First-principles data

| crystal | symmetry | case | functional | result |
|---|---|---|---|---|
| Al1 As1 B2 P2 | I-4m2, tetragonal | - | PBE+D3(BJ) | computed E_gap 0.6 eV |
| D022 TiAl3 | I4/mmm | -1% uniaxial strain along [110] | PBE | electronic density of states near the Fermi level (within about 0.2 eV) 0.432 states/eV per atom; average Fermi velocity 4.659 10⁵ m/s; elastic strain energy 1.489 meV/atom; longitudinal stress in uniaxial tension (+) or compression (−) -2.675 GPa |